First-principles data

When neutral antisite Bi on the Te sublattice (next to 2 Bi and 1 Sb) in a sheet of BiSbTe3 (20-atom cell) is calculated with DFT-PBEsol, the vertical distance between the top and bottom atoms is 7.621 Å, the mean radial displacement of the defect's first coordination shell (positive outward) is -0.088 Å and the maximum displacement of a host atom from its unrelaxed position is 0.121 Å.
When Pt-site Bi in SnPtSe4 (space group P-3m1, trigonal) (1 in 4) is calculated with DFT-PBE, the density of states N(E) averaged over approximately E_F ± 0.4 eV is 0.300 states/eV per atom.